Simulation summary

Crystal; Case; Theory; Remark; Energy of molecular adsorption, with negative values meaning bound [eV]
methylated a-SiO₂ representing SiOCH, with surface densities of 2.8 nm⁻² for Si-CH₃ and 1.4 nm⁻² for OH; tris(dimethylamino)silane adsorbed, simulation cell cross-section 1.45 nm²; optB88-vdW//r2SCAN+rVV10; "not checked against measurements; one patch of a glass that a learned potential made; the slab may have a lower form"; -1.06
a-Si₃N₄ slab terminated by NH₂ (4.3 nm⁻²) and NH (4.3 nm⁻²); "tetrakis(dimethylamido)hafnium adsorbed on a full inhibitor layer of acetylacetone (enol) (bound by Hacac + NH2* → C5H7O2* + NH3; 3.4 per nm²), simulation cell cross-section 1.16 nm²"; optB88-vdW//r2SCAN+rVV10; "not checked against measurements; one patch of a glass that a learned potential made; the slab has a lower form"; -1.17
bare tungsten(110); "bis(ethylcyclopentadienyl)ruthenium adsorbed on a full inhibitor layer of acetylacetone (enol) (bound by Hacac → C5H7O2* + ½ H2; 2.7 per nm²), simulation cell cross-section 1.48 nm²"; rev-vdW-DF2//r2SCAN+rVV10; not checked against measurements; -0.67
amorphous TiO2 with 4.1 OH per nm²; "HfCl4 adsorbed on a full inhibitor layer of butylphosphonic acid (bound by BuPO3H2 + OH* → PC4H10O3* + H2O; 3.4 per nm²), 1.46 nm² cell"; ωB97M-V//r2SCAN+rVV10; "not checked against measurements; one patch of a glass that a learned potential made"; -1.80
a-Al₂O₃ (7.2 OH/nm²); "MoO2Cl2 adsorbed on a full inhibitor layer of 2,2,6,6-tetramethyl-3,5-heptanedione (enol) (bound by Hthd + OH* → C11H19O2* + H2O; 1.8 per nm²), less one molecule per cell,, simulation cell cross-section 1.11 nm²"; optB88-vdW//r2SCAN+rVV10; "not checked against measurements; one patch of a glass that a learned potential made; the slab has a lower form"; -1.71
a-HfO₂ (6.7 OH/nm²); 1-hexene adsorbed, simulation cell cross-section 1.19 nm²; ωB97M-V//r2SCAN+rVV10; "not checked against measurements; one patch of a glass that a learned potential made"; -0.94
bare ruthenium(10-10); butanethiol adsorbed, simulation cell cross-section 0.92 nm²; RPBE//r2SCAN+rVV10; "not checked against measurements; its electronic state is in doubt; r2SCAN+rVV10's magnetism here may be an artefact"; -0.67
bare molybdenum(110); (cyclopentadienyl)indium adsorbed, simulation cell cross-section 1.12 nm²; optB88-vdW//r2SCAN+rVV10; "not checked against measurements; the adsorbed molecule has a nearly broken bond"; -2.24
amorphous MoO₃ with 4.1 OH/nm² (model of the native oxide on Mo); MoOCl4 adsorbed, simulation cell cross-section 1.46 nm²; HSE06-D3(BJ)//r2SCAN+rVV10; "not checked against measurements; one patch of a glass that a learned potential made"; -0.98
clean (100) surface of TiN; MoF6 adsorbed, simulation cell cross-section 1.16 nm²; RPBE//r2SCAN+rVV10; "not checked against measurements; a structure isn't fully relaxed"; -2.50
hydroxylated monoclinic ZrO₂(-111) facet bearing 4.5 bridging OH groups per square nanometer; tetrakis(dimethylamido)hafnium adsorbed, simulation cell cross-section 1.33 nm²; ωB97M-V//r2SCAN+rVV10; "not checked against measurements; includes a rearrangement of the surface"; -3.26
Cu2O(100) with 5.6 bridging OH per nm² (a model of copper's native oxide); "tricarbonyl(trimethylenemethane)ruthenium adsorbed on a full inhibitor layer of butylphosphonic acid (bound by BuPO3H2 + OH* → PC4H10O3* + H2O; 5.6 per nm²), 1.43 nm² cell"; rev-vdW-DF2//r2SCAN+rVV10; not checked against measurements; -0.32
bare Pt(111); ethanol adsorbed, 1.07 nm² cell; optB88-vdW//r2SCAN+rVV10; "not checked against measurements; its electronic state is in doubt"; -0.70
bare copper(111); "(cyclopentadienyl)tris(dimethylamido)hafnium adsorbed on a full inhibitor layer of butylphosphonic acid (bound by BuPO3H2 → PC4H10O3* + ½ H2; 5.4 per nm²), simulation cell cross-section 1.48 nm²"; rev-vdW-DF2//r2SCAN+rVV10; not checked against measurements; -0.49
clean C54-TiSi₂(001) surface; "HfCl4 adsorbed on a full inhibitor layer of butylphosphonic acid (bound by BuPO3H2 → PC4H10O3* + H*; 3.8 per nm²), simulation cell cross-section 1.57 nm²"; r2SCAN+rVV10; "not checked against measurements; the slab has a lower form"; -1.36